DFT results

GGA-PBEsol gives the band of the rock of CH3 bonded to C (mixed with the C-C stretch of CH3 bonded to C; rock of CH3 bonded to N; the lower in wavenumber of 2 such; 3 modes per cell) at the reacting site after the step Si-H* + Hf(NEtMe)4 → Si-Hf(NEtMe)3* + HNEtMe on H-terminated Si(111) (one H per surface Si atom) (cell covering 1.2 square nanometres) (remark: not checked against measurements; the product may have lower forms) an IR intensity per cell with the field normal to the surface of 1.7 km/mol.